We ran DD-r²SCAN on Mg_Al-V_O in α-Al₂O₃ (charge-state-specific ground-state geometry) (remark: not checked against measurements) and found that its (0/-) defect level above the top of the valence band is 5.86 eV, its ∂(ε(0/-1) − E_VBM)/∂P is -2 meV/GPa and its pressure coefficient of EC − ε(0/-1) is 53 meV/GPa.
When the point defect Co_Zr in monoclinic ZrO₂ is calculated with DD-RSH-CAM (remark: less sure for a partly filled d or f shell; this method missed its lab check), the (2+/0) defect level above the top of the valence band is 1.47 eV, the (2+/0) defect level below the bottom of the conduction band is 4.82 eV, the (0/-) defect level above the top of the valence band is 1.83 eV, the (0/-) defect level below the bottom of the conduction band is 4.46 eV, the (-/2-) defect level above the top of the valence band is 2.68 eV and the (-/2-) defect level below the bottom of the conduction band is 3.61 eV.
We ran HSE06 + a hydrogenic model with r²SCAN's band mass on the point defect Ta_Ti in tetragonal TiBaO₃ (remark: the perfect host is probably unstable at 0 K; spin-orbit coupling matters here, and is left out; less sure for a partly filled d or f shell; the host's gap is unsure; this method missed its lab check) and found that its (+/0) defect level above the top of the valence band is 3.37 eV and its (+/0) defect level below the bottom of the conduction band is 0.00 eV.
We ran rev-vdW-DF2 on an interstitial of Te within the atomic layer of free-standing single-layer GaTe (remark: the same atoms are lower as another defect; such values missed their lab check) and found that its (+/0) defect level above the top of the valence band is -0.20 eV, its (+/0) defect level below the bottom of the conduction band is 1.65 eV, its (+1/0) charge transition level relative to the vacuum level is -5.69 eV, its (0/2-) defect level above the top of the valence band is 1.81 eV, its (0/2-) defect level below the bottom of the conduction band is -0.36 eV and its (0/-2) charge transition level relative to the vacuum level is -3.69 eV.
We ran HSE06 on the point defect Oᵢ in wurtzite AlN (remark: a lower state may be missing; the host's gap may be too narrow; this method missed its lab check) and found that its (+/0) defect level above the top of the valence band is 1.10 eV, its (+/0) defect level below the bottom of the conduction band is 4.50 eV, its (0/2-) defect level above the top of the valence band is 3.31 eV and its (0/2-) defect level below the bottom of the conduction band is 2.29 eV.
We ran r²SCAN+rVV10 on r²SCAN geometries on an extra Li atom in hydrogenated amorphous carbon (a-C:H) with 36% H (mean over cells' lowest sites) (remark: not checked against measurements; the glass is a bond-switching model; charge or spin leaves the guest in some cells) and found that its (+/0) defect level above the top of the valence band is 1.06 eV.
We ran DD-r²SCAN on Ag on Hf's site in monoclinic HfO2 (P21/c) (in its lowest form at each charge) (remark: not checked against measurements) and found that its (-/2-) defect level above the top of the valence band is 2.44 eV, its ∂(ε(-1/-2) − E_VBM)/∂P is 29 meV/GPa and its pressure coefficient of EC − ε(-1/-2) is -21 meV/GPa.
We ran DD-RSH-CAM on the point defect Se_O in alpha-quartz SiO₂ (P3₂21, no. 154) (remark: the carriers may be the host's own; a charge may not be stable; the host's gap may be too wide) and found that its (2+/+) defect level above the top of the valence band is 2.04 eV and its (2+/+) defect level below the bottom of the conduction band is 8.88 eV.
We ran DD-RSH-CAM on the point defect Moᵢ in corundum-type Ga₂O₃ (remark: a lower state may be missing; less sure for a partly filled d or f shell; the host's gap may be too wide; the guest may have taken a host atom's site; this method missed its lab check) and found that its (5+/4+) defect level above the top of the valence band is 2.43 eV, its (5+/4+) defect level below the bottom of the conduction band is 3.47 eV, its (4+/3+) defect level above the top of the valence band is 3.31 eV, its (4+/3+) defect level below the bottom of the conduction band is 2.59 eV, its (3+/2+) defect level above the top of the valence band is 4.71 eV and its (3+/2+) defect level below the bottom of the conduction band is 1.19 eV.
When Al adatom on freestanding monolayer 1T-PtSe₂ is calculated with r²SCAN+rVV10 + spin-orbit coupling (remark: depends on the cell's size; the same atoms are lower as another defect; such values missed their lab check), the (+/0) defect level above the top of the valence band is 0.27 eV, the (+/0) defect level below the bottom of the conduction band is 1.12 eV, the (+1/0) charge transition level relative to the vacuum level is -5.48 eV, the (0/-) defect level above the top of the valence band is 1.59 eV, the (0/-) defect level below the bottom of the conduction band is -0.20 eV and the (0/-1) charge transition level relative to the vacuum level is -4.16 eV.
When Br on S's site in 2H-MoS2 (P63/mmc) is calculated with G0W0@r²SCAN + r²SCAN+rVV10 relaxation energies (remark: not converged with the cell's size; not checked against measurements), the (+/0) defect level above the top of the valence band is 0.95 eV.
When S substitutional at the Hf site of freestanding single-layer 1T-HfS₂ is calculated with dielectric-dependent range-separated hybrid r²SCAN (remark: such values missed their lab check), the (0/2-) defect level above the top of the valence band is 2.30 eV, the (0/2-) defect level below the bottom of the conduction band is 0.76 eV and the (0/-2) charge transition level relative to the vacuum level is -5.20 eV.
We ran DD-RSH-CAM on P on O's site in hexagonal La2O3 (P-3m1) (on the 2d site with 4 La + 3 O neighbours at a mean 2.60 Å) (remark: r2SCAN misplaces the host's 4f levels; an unsure finite-size correction; the host's gap may be too wide; this method missed its lab check) and found that its (5+/-) defect level above the top of the valence band is 3.69 eV and its (5+/-) defect level below the bottom of the conduction band is 2.59 eV.
We ran r²SCAN with HSE06 band edges on the point defect Re_Si in α-Si₃N₄ (P31c, no. 159) (substitutional on Wyckoff letter c (multiplicity 6), nitrogen coordination number 4, mean neighbour distance 1.74 Å) (remark: spin-orbit coupling matters here, and is left out; less sure for a partly filled d or f shell; an unsure finite-size correction; the host's gap may be too narrow) and found that its (-/3-) defect level above the top of the valence band is 5.30 eV and its (-/3-) defect level below the bottom of the conduction band is 0.83 eV.
When Sb_W in free-standing monolayer 2H-WSe₂ is calculated with r²SCAN+rVV10 (remark: such values missed their lab check), the (+/0) defect level above the top of the valence band is -0.03 eV, the (+/0) defect level below the bottom of the conduction band is 1.73 eV, the (+1/0) charge transition level relative to the vacuum level is -5.38 eV, the (0/-) defect level above the top of the valence band is 0.88 eV, the (0/-) defect level below the bottom of the conduction band is 0.82 eV and the (0/-1) charge transition level relative to the vacuum level is -4.47 eV.
When the point defect Pd_Ge in diamond-cubic Ge (Fd-3m, no. 227) is calculated with DD-RSH-CAM (remark: an unsure finite-size correction; spin-orbit coupling matters here, and is left out; less sure for a partly filled d or f shell; a charge may not be stable; this method missed its lab check), the (-/2-) defect level above the top of the valence band is 0.71 eV and the (-/2-) defect level below the bottom of the conduction band is 0.00 eV.
We ran DD-r²SCAN on the point defect V_In in CuAu-type GaInAs₂ (chemically ordered alloy, most stable configuration at every charge state) (remark: not checked against measurements) and found that its (-/2-) defect level above the top of the valence band is 0.48 eV, its ∂(ε(-1/-2) − E_VBM)/∂P is 4 meV/GPa and its pressure coefficient of EC − ε(-1/-2) is 96 meV/GPa.
When Sn on Ti's site in anatase TiO2 (I41/amd) (in its lowest form at each charge) is calculated with r²SCAN (remark: one charge would lose its carrier to a band; not checked against measurements), the (+/0) defect level above the top of the valence band is -0.03 eV, the ∂(ε(+1/0) − E_VBM)/∂P is -6 meV/GPa and the pressure coefficient of EC − ε(+1/0) is 2 meV/GPa.
When the point defect Pd_Zn in zincite (ZnO) (net magnetization 2 μB (q = 0), 1 μB (q = -1)) is calculated with HSE06, the (0/-) defect level above the top of the valence band is 2.44 eV and the (0/-) defect level below the bottom of the conduction band is 0.10 eV.
We ran r²SCAN+rVV10 on H interstitial inside the layer of free-standing monolayer 2H-WS₂ (remark: depends on the cell's size; the same atoms are lower as another defect; such values missed their lab check) and found that its (0/-) defect level above the top of the valence band is 2.22 eV, its (0/-) defect level below the bottom of the conduction band is -0.25 eV and its (0/-1) charge transition level relative to the vacuum level is -3.73 eV.
We ran HSE06 on P_Te in free-standing monolayer 2H-WTe₂ (remark: such values missed their lab check) and found that its (+/0) defect level above the top of the valence band is -0.04 eV, its (+/0) defect level below the bottom of the conduction band is 1.56 eV, its (+1/0) charge transition level relative to the vacuum level is -5.03 eV, its (0/-) defect level above the top of the valence band is 0.52 eV, its (0/-) defect level below the bottom of the conduction band is 1.00 eV and its (0/-1) charge transition level relative to the vacuum level is -4.47 eV.
We ran HSE06 + a hydrogenic model with r²SCAN's band mass on the point defect B_Cd in zinc-blende CdS (remark: this method missed its lab check) and found that its (+/0) defect level above the top of the valence band is 2.08 eV and its (+/0) defect level below the bottom of the conduction band is 0.03 eV.
When the point defect B_In in GaInZnO₄ (R3m, no. 160) is calculated with DD-RSH-CAM (remark: the carriers may be the host's own; a charge may not be stable; the host's gap may be too wide), the (2+/0) defect level above the top of the valence band is 1.92 eV and the (2+/0) defect level below the bottom of the conduction band is 2.54 eV.
We ran HISS on the point defect Ge_N in hexagonal GaN (spin magnetic moments of 3 and 2 μB in charge states +2 and +1, respectively, metastable in charge state +1) (remark: this method missed its lab check) and found that its (2+/+) defect level above the top of the valence band is 1.15 eV and its (2+/+) defect level below the bottom of the conduction band is 2.91 eV.
When Ti adatom on freestanding monolayer 1T-ZrSe₂ is calculated with r²SCAN+rVV10 (remark: such values missed their lab check), the (2+/+) defect level above the top of the valence band is 0.25 eV, the (2+/+) defect level below the bottom of the conduction band is 0.59 eV, the (+2/+1) charge transition level relative to the vacuum level is -5.74 eV, the (+/0) defect level above the top of the valence band is 0.63 eV, the (+/0) defect level below the bottom of the conduction band is 0.21 eV and the (+1/0) charge transition level relative to the vacuum level is -5.36 eV.
When the point defect Cr_Ga in zinc-blende GaAs (F-43m, no. 216) is calculated with r²SCAN with HSE06 band edges (remark: spin-orbit coupling matters here, and is left out; less sure for a partly filled d or f shell; this method missed its lab check), the (+/0) defect level above the top of the valence band is 0.28 eV, the (+/0) defect level below the bottom of the conduction band is 1.08 eV, the (0/-) defect level above the top of the valence band is 0.81 eV and the (0/-) defect level below the bottom of the conduction band is 0.54 eV. As measured, GaAs (F-43m) has a defect level above the valence band of 0.5 eV (for Cr, hole trap, donor-like, Cr3+/Cr4+ level of isolated Cr on Ga site, approximate, photocapacitance and DLTS), a defect level above the valence band of 0.4 eV (for Cr, donor, substitutional, absorption photoionization), a defect level above the valence band of 0.74 eV (for Cr, acceptor (-/0), substitutional on cation site) and a defect level below the conduction band of 0.56 eV (for Cr, deep acceptor, photothermoelectric).
We ran r²SCAN with HSE06 band edges on interstitial F in HfZrO4 (P-1) (an ordered alloy) (remark: a lower state may be missing; the guest may have taken a host atom's site; the host's gap may be too narrow; the carriers probably lie mostly on the host's atoms) and found that its (+/-) defect level above the top of the valence band is 1.76 eV and its (+/-) defect level below the bottom of the conduction band is 3.62 eV.
We ran r²SCAN with HSE06 band edges on the point defect La_C in 4H-SiC (site 2b, first coordination shell 4 × Si, average site–Si distance 1.88 Å) (remark: less sure for a partly filled d or f shell; a charge may not be stable; an unsure finite-size correction; the host's gap may be too narrow; this method missed its lab check) and found that its (5+/4+) defect level above the top of the valence band is 0.24 eV and its (5+/4+) defect level below the bottom of the conduction band is 2.90 eV.
We ran DD-RSH-CAM on the point defect Oᵢ in sellaite (MgF₂) (remark: a lower state may be missing; the host's gap may be too wide; this method missed its lab check) and found that its (+/0) defect level above the top of the valence band is 5.02 eV, its (+/0) defect level below the bottom of the conduction band is 9.18 eV, its (0/-) defect level above the top of the valence band is 7.92 eV and its (0/-) defect level below the bottom of the conduction band is 6.29 eV.
We ran r²SCAN+rVV10 on Ti adatom on free-standing monolayer GaSe (remark: the same atoms are lower as another defect; such values missed their lab check) and found that its (+/0) defect level above the top of the valence band is 0.69 eV, its (+/0) defect level below the bottom of the conduction band is 1.90 eV, its (+1/0) charge transition level relative to the vacuum level is -5.39 eV, its (0/-) defect level above the top of the valence band is 2.05 eV, its (0/-) defect level below the bottom of the conduction band is 0.54 eV and its (0/-1) charge transition level relative to the vacuum level is -4.03 eV.
We ran r²SCAN+rVV10 + spin-orbit coupling on Au adatom on a freestanding 2H-MoSe₂ monolayer (remark: such values missed their lab check) and found that its (+/0) defect level above the top of the valence band is 0.07 eV, its (+/0) defect level below the bottom of the conduction band is 1.39 eV, its (+1/0) charge transition level relative to the vacuum level is -5.41 eV, its (0/-) defect level above the top of the valence band is 1.27 eV, its (0/-) defect level below the bottom of the conduction band is 0.19 eV and its (0/-1) charge transition level relative to the vacuum level is -4.21 eV.
When the point defect Fe_C in diamond (C) is calculated with G0W0@r²SCAN + r²SCAN relaxation energies (remark: less sure for a partly filled d or f shell; the host's gap may be too narrow; not converged with the cell's size; not checked against measurements), the (+/0) defect level above the top of the valence band is 0.73 eV and the (0/-) defect level above the top of the valence band is 4.44 eV.